Within r2SCAN, the (11-23) face of rhombohedral V$_{6}$Fe$_{7}$ (R-3m) is found to have a specific surface energy of 2.6 J/m^2.
zircon-type ScAsO4 (I41/amd) was studied in r2SCAN for the defects, against the other code's G0W0 band edges, where its p-type doping limit above the G0W0 VBM equals 1.98 eV and its n-type pinning energy below the G0W0 conduction band minimum equals 1.36 eV.
orthorhombic Ti$_{3}$InO (Cmcm) was studied in r2SCAN, where its D$_{calc}$ equals 6.12 g cm⁻³, its energy relative to competing phases equals 27 meV/atom, its cohesive energy of the solid equals 5.12 eV atom⁻¹ and its total DOS at the Fermi energy equals 0.49 per eV per atom.
trigonal Rb$_{2}$Pt$_{2}$Ge (P-3m1) (NSP calculation) was studied in optB86b-vdW, where its ΔH$_{f}$ equals -0.2 eV atom⁻¹.
tetragonal FeRh$_{5}$Ga$_{4}$ (P4/mmm) was studied in r2SCAN, where its magnetic moment equals 0.0 μB per atom.
Within r2SCAN+rVV10, monoclinic Na$_{2}$AgIn$_{3}$ (Cm) is found to have a volume per atom of 25 Å3/atom.
Within r2SCAN, the (11-23) face of rhombohedral ScAsO$_{3}$ (R3c) (remark: perhaps lowered by a distortion) is found to have a specific surface energy of 0.2 J/m^2.
Within r2SCAN+rVV10, monoclinic Ba$_{2}$LaBiO$_{6}$ (C2/m) is found to have a D$_{calc}$ of 7.08 g cm⁻³, an energy relative to competing phases of -66 meV/atom and a cohesive energy of the solid of 5.50 eV atom⁻¹.